Calculated properties

1. gas-phase dissociative ionization e⁻ + YEt2(OH) → YEt(OH) + C2H5⁺ + 2 e⁻: ωB97M-V//ωB97X-D3(BJ) (remark: not checked against measurements) thermochemical reaction threshold ΔE(0 K) 10.76 eV
2. the gas-phase dissociative ionization e⁻ + PtCl2(tmeda) → PtCl2 + tmeda⁺ + 2 e⁻, tmeda: tetramethylethylenediamine: PBE0-D3(BJ)//ωB97X-D3(BJ) (remark: not checked against measurements) thermochemical reaction threshold ΔE(0 K) 10.03 eV
3. gas-phase dissociative ionization e⁻ + RhCp(CO)(thf) → RhCp(thf)⁺ + CO + 2 e⁻, thf: tetrahydrofuran: B2GP-PLYP-D3(BJ)//ωB97X-D3(BJ) (remark: not checked against measurements) thermochemical reaction threshold ΔE(0 K) 7.91 eV
4. gas-phase dissociative electron attachment e⁻ + Pt(OH)(dmap) → Pt(OH)⁻ + dmap, dmap: 1-dimethylamino-2-propoxo: PBE0-D3(BJ)//ωB97X-D3(BJ) (remark: not checked against measurements) thermochemical reaction threshold ΔE(0 K) 2.21 eV
5. gas-phase dissociative electron attachment e⁻ + FeCp(OH) → FeCp + OH⁻: CCSD(T)//ωB97X-D3(BJ) (remark: not checked against measurements; a ground state's spin is unsure) thermochemical reaction threshold ΔE(0 K) 2.79 eV
6. the gas-phase dissociative electron attachment e⁻ + As(NHMe)3 → As(NHMe)2⁻ + NHMe: PBE0-D3(BJ)//ωB97X-D3(BJ) (remark: not checked against measurements) thermochemical reaction threshold ΔE(0 K) 1.91 eV
7. the gas-phase dissociative ionization e⁻ + YEt2(OH) → YEt2⁺ + OH + 2 e⁻: r²SCAN-D4//ωB97X-D3(BJ) (remark: not checked against measurements) thermochemical reaction threshold ΔE(0 K) 10.46 eV
8. gas-phase dissociative electron attachment e⁻ + Pd(OH)(Me-amd) → Pd(Me-amd)⁻ (rearranged) + OH, Me-amd: N,N'-dimethylacetamidinato: r²SCAN-D4//ωB97X-D3(BJ) (remark: not checked against measurements) thermochemical reaction threshold ΔE(0 K) 1.95 eV
9. the gas-phase ion-pair formation e⁻ + InMe(NHtBu) → InMe⁻ + NHtBu⁺ (rearranged) + e⁻: CCSD(T)//ωB97X-D3(BJ) (remark: not checked against measurements) thermochemical reaction threshold ΔE(0 K) 6.28 eV
10. dissociative ionization of gaseous Mn(NH₂)(CO)₃ to Mn(NH₂)(CO)₂⁺ + CO + 2e⁻ by electron impact: r²SCAN-D4//ωB97X-D3(BJ) (remark: not checked against measurements) thermochemical reaction threshold ΔE(0 K) 8.90 eV
11. the gas-phase dissociative ionization e⁻ + Co(vtms)(CO)2(NO) → Co(CO)2(NO) + SiMe3(vinyl)⁺ + 2 e⁻, vtms: vinyltrimethylsilane: PBE0-D3(BJ)//ωB97X-D3(BJ) (remark: not checked against measurements) thermochemical reaction threshold ΔE(0 K) 10.05 eV
12. electron-impact cracking of SeCl(NiPr₂) gas to Se(NiPr₂)⁺ + Cl + 2e⁻: ωB97M-V//ωB97X-D3(BJ) (remark: not checked against measurements) thermochemical reaction threshold ΔE(0 K) 9.86 eV
13. gas-phase dissociative ionization e⁻ + NiH(dmamp) → Ni(dmamp) + H⁺ + 2 e⁻, dmamp: 1-dimethylamino-2-methyl-2-propoxo: PBE0-D3(BJ)//ωB97X-D3(BJ) (remark: not checked against measurements) thermochemical reaction threshold ΔE(0 K) 16.44 eV
14. gas-phase dissociative electron attachment e⁻ + MoF5(hmds) → MoF4(hmds) + F⁻, hmds: bis(trimethylsilyl)amido: ωB97M-V//ωB97X-D3(BJ) (remark: not checked against measurements) thermochemical reaction threshold ΔE(0 K) -0.13 eV
15. the gas-phase dissociative electron attachment e⁻ + Mg(EtCp)F → Mg(EtCp)⁻ + F: CCSD(T)//ωB97X-D3(BJ) (remark: not checked against measurements) thermochemical reaction threshold ΔE(0 K) 5.04 eV
16. the gas-phase dissociative ionization e⁻ + MoO2H(iPr-amd) → Mo(O)H(iPr-amd)⁺ + O + 2 e⁻, iPr-amd: N,N'-diisopropylacetamidinato: PBE0-D3(BJ)//ωB97X-D3(BJ) (remark: not checked against measurements) thermochemical reaction threshold ΔE(0 K) 12.57 eV
17. gas-phase dissociative ionization e⁻ + TeCl(NHtBu) → Te(NHtBu)⁺ + Cl + 2 e⁻: CCSD(T)//ωB97X-D3(BJ) (remark: not checked against measurements; a ground state's spin is unsure) thermochemical reaction threshold ΔE(0 K) 10.16 eV
18. gas-phase dissociative ionization e⁻ + SiCl3(hmds) → SiCl2(hmds)⁺ (rearranged) + Cl + 2 e⁻, hmds: bis(trimethylsilyl)amido: r²SCAN-D4//ωB97X-D3(BJ) (remark: not checked against measurements) thermochemical reaction threshold ΔE(0 K) 10.10 eV
19. the gas-phase dissociative ionization e⁻ + MoF5(SH) → MoF5 + SH⁺ + 2 e⁻: CCSD(T)//ωB97X-D3(BJ) (remark: not checked against measurements; some of this molecule's thresholds have a large triples correction) thermochemical reaction threshold ΔE(0 K) 11.67 eV
20. dissociative electron attachment to gas-phase Cr(CO)₅(OH₂) producing Cr(CO)₄(OH₂)⁻ and CO: r²SCAN-D4//ωB97X-D3(BJ) (remark: not checked against measurements) thermochemical reaction threshold ΔE(0 K) 0.10 eV
21. gas-phase dissociative ionization e⁻ + SnH3(hmds) → SnH2(hmds)⁺ + H + 2 e⁻, hmds: bis(trimethylsilyl)amido: PBE0-D3(BJ)//ωB97X-D3(BJ) (remark: not checked against measurements) thermochemical reaction threshold ΔE(0 K) 9.45 eV
22. gas-phase dissociative ionization e⁻ + ScH(iPr)2 → ScH(iPr)⁺ + iPr + 2 e⁻: B2GP-PLYP-D3(BJ)//ωB97X-D3(BJ) (remark: not checked against measurements) thermochemical reaction threshold ΔE(0 K) 8.32 eV
23. gas-phase ion-pair formation e⁻ + AuCl(PMe3) → Au(PMe3)⁺ + Cl⁻ + e⁻: CCSD(T)//ωB97X-D3(BJ) (remark: not checked against measurements) thermochemical reaction threshold ΔE(0 K) 6.73 eV
24. the gas-phase dissociative ionization e⁻ + Sb(NCO)3 → Sb(NCO)2 + NCO⁺ + 2 e⁻: ωB97M-V//ωB97X-D3(BJ) (remark: not checked against measurements) thermochemical reaction threshold ΔE(0 K) 15.02 eV
25. gas-phase ion-pair formation e⁻ + P(NEt2)2(OH) → P(NEt2)2⁺ + OH⁻ + e⁻: B2GP-PLYP-D3(BJ)//ωB97X-D3(BJ) (remark: not checked against measurements) thermochemical reaction threshold ΔE(0 K) 7.49 eV
26. gas-phase dissociative electron attachment e⁻ + Y(NH2)(NEtMe)2 → Y(NEtMe)2 + NH2⁻: r²SCAN-D4//ωB97X-D3(BJ) (remark: not checked against measurements) thermochemical reaction threshold ΔE(0 K) 3.44 eV
27. gas-phase dissociative electron attachment e⁻ + BMe2(SiMe3) → BMe(SiMe3) + CH3⁻: CCSD(T)//ωB97X-D3(BJ) (remark: not checked against measurements) thermochemical reaction threshold ΔE(0 K) 4.16 eV
28. the gas-phase dissociative ionization e⁻ + Fe(CO)4(NMe3) → Fe(CO)3(NMe3) + CO⁺ + 2 e⁻: PBE0-D3(BJ)//ωB97X-D3(BJ) (remark: not checked against measurements; the double hybrid and the other functionals disagree) thermochemical reaction threshold ΔE(0 K) 15.05 eV
29. gas-phase dissociative electron attachment e⁻ + Mo(PMe3)2 → Mo(PMe3)⁻ (as loosely held pieces) + PMe3: B2GP-PLYP-D3(BJ)//ωB97X-D3(BJ) (remark: not checked against measurements) thermochemical reaction threshold ΔE(0 K) 0.99 eV
30. gas-phase ion-pair formation e⁻ + SeCl(NHtBu) → SeCl⁻ + NHtBu⁺ (rearranged) + e⁻: ωB97M-V//ωB97X-D3(BJ) (remark: not checked against measurements) thermochemical reaction threshold ΔE(0 K) 5.03 eV
31. gas-phase dissociative ionization e⁻ + YEt2(NH2) → YEt(NH2)⁺ (rearranged) + C2H5 + 2 e⁻: B2GP-PLYP-D3(BJ)//ωB97X-D3(BJ) (remark: not checked against measurements) thermochemical reaction threshold ΔE(0 K) 7.95 eV
32. gas-phase dissociative electron attachment e⁻ + Hf(OMe)4(SMe2) → Hf(OMe)4⁻ + Me2S: r²SCAN-D4//ωB97X-D3(BJ) (remark: not checked against measurements) thermochemical reaction threshold ΔE(0 K) 1.04 eV